Computed values

Q: What does RPBE give for alpha-WO3 (P4/nmm)?
A: The calculated largest energy gap near the Fermi level is 0.631 eV and the calculated energy gap between occupied and unoccupied states is 0.631 eV.
Experiment gives WO3 (γ, monoclinic I) a band gap of 2.6 eV (298 K).

Task: estimate the optB86b-vdW result for IrRhPt2O8 (Immm) (remark: doubtful: it includes the strain energy of another functional's geometry).
Answer: enthalpy of mixing ΔH_mix from the Cmmm end members RhPtO4 and IrPtO4 -6.377 meV per atom

Task: estimate the LDA result for monoclinic MgSc4In2HfO12 (C2).
Answer: calculated band gap 2.56 eV

Task: estimate the r²SCAN result for the (110) surface of chalcopyrite BeSiAs2 (I-42d) (3.8 Å film).
Answer: mean nearest-neighbour (NN) spacing 2.222 Å, slab thickness between the outermost nuclei 2.423 Å and minimum interatomic distance 2.184 Å

Task: estimate the PET-OMAD-S (machine-learned potential) result for a (100)-oriented monoclinic NbWSi4 surface (C2/m) (d_slab = 16.0 Å).
Answer: surface energy σ 2.14 J/m2

Task: estimate the r²SCAN result for the (110) surface of HfW (Pm-3m) (7.0 Å film) (remark: doubtful: it includes the strain energy of another functional's geometry).
Answer: surface energy σ 2.32 J/m2

Q: What does GGA-PBEsol give for the (010) surface of CdCuGe (Ima2) (9.5 Å film)?
A: The surface energy σ is 1.02 J/m2.

Q: What does RPBE give for orthorhombic Ta2VNbO10 (Amm2) (remark: doubtful: it includes the strain energy of another functional's geometry)?
A: The enthalpy of mixing ΔH_mix from the Amm2 end members Ta3NbO10 and V3NbO10 is 18.93 meV per atom.

Task: estimate the SevenNet-0 (machine-learned potential) result for orthorhombic HfTi2C3 (Immm).
Answer: GH 140.0 GPa, modulus of elasticity (Hill average) 353.0 GPa, highest zone-center phonon frequency of the computed cell 621.1 cm^-1, enthalpy of mixing ΔH_mix from the Fm-3m end members TiC and HfC 51.30 meV per atom, ν (Hill average) 0.261 and speed of sound (longitudinal, polycrystalline) 7.469 km/s

Task: estimate the r²SCAN result for a neutral native Si interstitial (Si_i) in orthorhombic MgSiN2 (supercell of 32 atoms).
Answer: calculated largest energy gap near the Fermi level 1.834 eV and calculated energy gap between occupied and unoccupied states 1.834 eV
When undoped MgSiN2 (Pna21) is measured, the band gap is 5.6 eV (X-ray emission and absorption).

Q: What does LDA give for a (10-10)-oriented hexagonal ordered Sn0.5Ge0.5 surface (P6_3mc) (H-capped slab of thickness 3.7 Å)?
A: The centre-to-centre vertical distance between the film's highest and lowest atoms other than hydrogen is 1.176 Å and the minimum interatomic distance excluding H atoms is 2.590 Å.

Q: What does LDA give for Sn substituting for Sb (next to 3 Al and 1 In) in InAlSb2 (R3m) (1 in 14) (remark: doubtful: it includes the strain energy of another functional's geometry)?
A: The substitution energy E_sub is 0.81 eV.